Calculated properties

Within PBEsol, GaSb2BP4 [Pm] is found to have a ΔHf of -0.01 eV atom⁻¹.
AgGa2AsTe2 [I-4m2] was studied in PBEsol, where its ΔHf equals -0.22 eV atom⁻¹.
hexagonal AuTi₄C₂S [P6̄m2, #187] was studied in LDA, where its ΔHf equals -1.08 eV atom⁻¹.
monoclinic CdCu₂SiO₃Se [Cm, #8] was studied in PBEsol, where its ΔHf equals -1.09 eV atom⁻¹.
orthorhombic NbAg₃Se₂Te₂ [Cmm2, #35] was studied in rSCAN (remark: doubtful: it includes the strain energy of another functional's geometry), where its ΔHf equals -0.41 eV atom⁻¹.
hexagonal Rb₂Cs₄PAs [P6̄m2, #187] was studied in TM (remark: doubtful: it includes the strain energy of another functional's geometry), where its ΔHf equals -0.27 eV atom⁻¹.
tetragonal AlPd₅Hf [P4/mmm, #123] was studied in HSE06 (remark: doubtful: it includes the strain energy of another functional's geometry), where its ΔHf equals -0.99 eV atom⁻¹.
BeMgCd2Te2Se2 [Cmm2] was studied in r2SCAN-L, where its ΔHf equals -0.72 eV atom⁻¹.
Within PBEsol, Rh2PtCoAl4 [R-3m] is found to have a ΔHf of -0.90 eV atom⁻¹.
Within vdW-DF-C09, triclinic SnSi₃O₈ [P1, #1] (remark: doubtful: it includes the strain energy of another functional's geometry) is found to have a ΔHf of -2.31 eV atom⁻¹.
Measurements on NaN3 (R-3m) find a formation enthalpy of 21 kJ/mol, or 0.0544 eV/atom. β-NaN₃ (initial space group R3̄m) was studied in PBEsol, where its ΔHf equals -0.18 eV atom⁻¹.
rhombohedral InCu₂Mg₄ [R3̄m, #166] was studied in LDA (remark: doubtful: it includes the strain energy of another functional's geometry), where its ΔHf equals 0.00 eV atom⁻¹.
Within LDA, orthorhombic Ir₂SrB₂ [Fddd, #70] is found to have a ΔHf of -0.62 eV atom⁻¹.
monoclinic HgCu₂GeSSe₃ [Cm, #8] was studied in LDA (remark: doubtful: it includes the strain energy of another functional's geometry), where its ΔHf equals -0.27 eV atom⁻¹.
trigonal HgCd₂Mg₃Se₆ [P3m1, #156] was studied in PBEsol, where its ΔHf equals -0.82 eV atom⁻¹.
Within PBEsol, orthorhombic AlCu₂PdPt₂Ti₃ [Amm2, #38] is found to have a ΔHf of -0.64 eV atom⁻¹.
orthorhombic Co₄LuYGe₄ [Cmmm, #65] was studied in LDA, where its ΔHf equals -0.70 eV atom⁻¹.
monoclinic YBaBS₄ [C2/m, #12] was studied in SCAN (remark: doubtful: it includes the strain energy of another functional's geometry), where its ΔHf equals -1.80 eV atom⁻¹.
Within PBEsol, tetragonal Pd₅CdAs [P4/mmm, #123] is found to have a ΔHf of -0.39 eV atom⁻¹.
Within PBEsol, tetragonal In₅NP₄ [I4̄, #82] is found to have a ΔHf of -0.12 eV atom⁻¹.
tetragonal CaSrO₂ [I4₁/amd, #141] was studied in optB88-vdW, where its ΔHf equals -3.29 eV atom⁻¹.
Within r2SCAN, tetragonal SrCsSb [P4/nmm, #129] is found to have a ΔHf of -1.00 eV atom⁻¹.
Within r2SCAN, CsRbLi2Sn2S4 [Cm] is found to have a ΔHf of -1.12 eV atom⁻¹.
Within rMS-RPBEl, trigonal Tl₃Pd₂ [P3̄m1, #164] is found to have a ΔHf of -0.16 eV atom⁻¹.